DFT results

| formula | case | method | remark | out-of-plane electric field in the film (negative if it opposes the polarization) [MV/cm] |
|---|---|---|---|---|
| polar Pca2_1 Hf0.5Zr0.5O2(001) slab between the (110) faces of two molybdenum electrodes shorted together | 8 cation planes thick, ordered alloy, bcc Mo strained to fit the film, abrupt single-domain model, polarization counted from cubic fluorite, with Zn in place of all the outermost cations and 1 O removed for each outermost cation at its top interface, polarized away from the top interface | PBEsol on r2SCAN+rVV10 geometries | not checked against measurements | -5.6 |